| formula | symmetry | system | functional | remark | substitution energy [eV] |
|---|---|---|---|---|---|
| SeS | P212121 | As substituting for S (site 2 of 2), 1 in 16 | HSE06+D3(BJ) | - | 0.8 |
| GeTi5 | C2/m | Sc-on-Ti substitution (site 1 of 3), substitution level 1/30 | PBEsol | - | 0.1 |
| A15 Cr3Rh | Pm-3n | Fe substituting for Rh, 1 in 8 | TPSS | doubtful: it includes the strain energy of another functional's geometry | 3.4 |
| ZnIn3AsSe4 | P1 | Hf substituting for In (site 2 of 3), 1 in 12 | HSE06 | doubtful: it includes the strain energy of another functional's geometry | 0.0 |
| Cd3HgTe8Zn4 | R3m | Ga-on-Zn substitution (site 2 of 4), substitution level 1/12 | SevenNet-0+D3(BJ) (machine-learned potential) | - | 0.2 |
| AgPt6W | P4/mmm | Li-on-Ag substitution, substitution level 1/4 | MS-PBEl | doubtful: it includes the strain energy of another functional's geometry | -1.7 |
| Pb3Se2SnTe2 | P4mm | Li-on-Sn substitution, substitution level 1/4 | SOGGA | doubtful: it includes the strain energy of another functional's geometry | -0.7 |
| Mo5Ta4 | I4/mmm | Hf-on-Ta substitution, substitution level 1/12 | r2SCAN+SOC | doubtful: it includes the strain energy of another functional's geometry | 0.5 |
| AlAs2In3Sb2 | Amm2 | Ge-on-In substitution (site 2 of 2), substitution level 1/12 | HSE06 | doubtful: it includes the strain energy of another functional's geometry | 1.3 |
| Ca5Pb3 | P63/mcm | Ga-on-Pb substitution, substitution level 1/12 | r²SCAN | - | 0.8 |
| Ga5In3S3Se5 | P3m1 | P-on-Se substitution (site 5 of 5), substitution level 1/15 | BEEF-vdW | doubtful: it includes the strain energy of another functional's geometry | 1.9 |
| IrSc4Zn3 | P4/mmm | W-on-Sc substitution, substitution level 1/16 | PBEsol | - | 2.2 |
| Ga2In9Mg | P4/mmm | Tl-on-Ga substitution, substitution level 1/4 | LDA | doubtful: it includes the strain energy of another functional's geometry | 0.0 |
| Ge5La | Immm | Al-on-Ge substitution (10-fold site), substitution level 1/20 | r²SCAN | - | -0.1 |
| A15 Nb3Ge | Pm-3n | Gd substituting for Nb, 1 in 24 | HSE06 | doubtful: the cell isn't fully relaxed | 1.6 |
| B2 RuV | Pm-3m | Fe-on-vanadium substitution, substitution level 1/16 | r2SCAN+rVV10 | doubtful: the cells may be in different spin or electronic states, so their differences needn't come from the stated change | -0.6 |
| O3RuSr | I4/mcm | Ge-on-O substitution (6-fold site), substitution level 1/24 | SevenNet-l3i5 (machine-learned potential) | - | 5.8 |
| BiMg6Sn5 | C2/m | Sb-on-Sn substitution (site 3 of 3), substitution level 1/10 | r²SCAN | - | -0.1 |
| Rh3V | Pm-3m | Au-on-Rh substitution, substitution level 1/24 | rev-vdW-DF2 | doubtful: it includes the strain energy of another functional's geometry | 0.7 |
| BaNb4O6 | P4/mmm | Sr-on-Ba substitution, substitution level 1/4 | PBEsol | - | 0.3 |
| HgO | P3221 | Fe-on-Hg substitution, substitution level 1/12 | HSE06 | doubtful: it includes the strain energy of another functional's geometry | -1.7 |
| B1 CrN | - | Ru-on-Cr substitution, substitution level 1/16 | r²SCAN | not the ground state | 2.4 |
| CdS8Zn7 | Pm | Hg-on-Zn substitution (site 4 of 7), substitution level 1/14 | optB88-vdW | doubtful: it includes the strain energy of another functional's geometry | 1.7 |
| Ni4Ti3 | R-3 | Bi-on-Ti substitution, substitution level 1/12 | LDA | doubtful: it includes the strain energy of another functional's geometry | 1.3 |